Simulation summary

At the r²SCAN level, Hf5N6Nb (C2/m) shows a theoretical band gap Eg of 0.0 eV.
At the r²SCAN level, La2Sn (Pnma) shows a number of electrons in occupied 5d states per La atom of 2.2, an occupied La 5d band centre relative to EF of -1.36 eV, a number of electrons in occupied 4f states per La atom of 0.1, an occupied La 4f band centre relative to EF of -1.00 eV, a number of electrons in occupied 5s states per Sn atom of 1.3 and an occupied Sn 5s band centre relative to EF of -7.01 eV.
At the r²SCAN level, RaLaZnRuO6 (Cm) shows a magnitude of ms(Ru) with SOC of 1.50 μ_B and a magnitude of ms(O) with SOC of 0.12 μ_B.
At the r²SCAN+rVV10 level, Cs2Sc2Te6U (C2/m) shows a mean Cs Bader volume of 40.0 Å3, a mean Sc Bader volume of 12.0 Å3, a mean U Bader volume of 22.6 Å3 and a mean Te Bader volume of 47.3 Å3.
At the r²SCAN+U level, La3LuCu2O8 (P4mm) shows a main component Vzz of the EFG tensor at Lu of 14.0 ×10²¹ V/m², a lutetium electric field gradient (EFG) asymmetry parameter of 0.00, a Lu NQCC (absolute value) of 1182 MHz and a max. NQR freq. (Lu) of 253 MHz.
At the r²SCAN+rVV10 level, C4H7NO2S (P212121) shows a minimum H–N interatomic distance of 1.03 Å, a minimum C–H interatomic distance of 1.09 Å, a minimum C–O interatomic distance of 1.25 Å and a minimum C–S interatomic distance of 1.80 Å.
According to r²SCAN, Ga2MgPt2Sr (P-3m1) has an Im ε_inter at ħω = 0.5 eV of 19, an Im ε_inter at ħω = 0.75 eV of 18, an Im ε_inter at ħω = 1 eV of 21, an Im ε_inter at ħω = 1.25 eV of 10, an Im ε_inter at ħω = 1.5 eV of 11 and an Im ε_inter at ħω = 2 eV of 12.
At the r²SCAN level, Ir2S2Y7 (Imm2) shows a wavelength of the reflectance dip of 430 nm and a reflectance at the dip of 34 %.
At the r²SCAN level, Ba4Au2N (P21/m) shows a mean Ba Bader volume of 35.6 Å3, a mean Au Bader volume of 49.3 Å3 and a mean N Bader volume of 22.1 Å3.
According to r²SCAN, P2SbY3 (P-3m1) has a L* value of 69, an a* value of -1, a CIELAB b* of 5 and a C* value in CIELAB color space of 5.
According to r²SCAN, EuAuAl (Pnma) has a modulus of elasticity in shear of 28.1 GPa, a Young's modulus E of 74.5 GPa, a Poisson ratio of 0.33, a ρ_calc of 9.31 g/cm3, a bulk modulus −V(∂P/∂V) of 71.4 GPa and a universal elastic anisotropy (AU) of 0.46.
At the r²SCAN+rVV10 level, BaCuGaSr (R3m) shows a Sr NQCC (absolute value) of 8.79 MHz, a max. NQR freq. (Sr) of 1.46 MHz, a main component Vzz of the EFG tensor at Cu of 5.86 ×10²¹ V/m², a copper electric field gradient (EFG) asymmetry parameter of 0.00, a Cu NQCC (absolute value) of 31.2 MHz and a max. NQR freq. (Cu) of 15.6 MHz.
At the r²SCAN+rVV10 level, CeHg2I8 (C2/m) shows a mean Ce Bader volume of 20.5 Å3, a mean Hg Bader volume of 27.5 Å3 and a mean I Bader volume of 47.7 Å3.
According to r²SCAN, Cu7Te4 (P-3m1) has an average partial charge on copper by Bader partitioning of 0.17 e and an average partial charge on tellurium by Bader partitioning of -0.30 e.
At the r²SCAN level, SrGa2S4 (strontium thiogallate) (Fddd) shows a V/N of 24 A^3/atom.
According to r²SCAN, AlHf2Ni6 (P-3m1) has a number of electrons in occupied 5d states per Hf atom of 3.1, an occupied Hf 5d band centre relative to EF of -2.89 eV, a number of electrons in occupied 3d states per Ni atom of 8.8, an occupied Ni 3d band centre relative to EF of -2.20 eV, a number of electrons in occupied 3p states per Al atom of 2.5 and an occupied Al 3p band centre relative to EF of -3.86 eV.